Computed values

[r²SCAN] orthorhombic CaBi2Ta2O9 (Cmc21, no. 36): smallest commensurate supercell area on Ge(001) with at most 2% strain = 145 Å², misfit strain for the best simple lattice match to Ge(001) = 4.4 %